DFT results

Formula	Space group	Method	Formation energy [eV per atom]	expt.
MgNi5	Cmmm	MACE-MPA-0 (machine-learned potential)	0.0	-
cotunnite HfO2	-	r2SCAN	-3.7	HfO2 (phase not stated): formation enthalpy = -271.1 kcal/mol (298 K)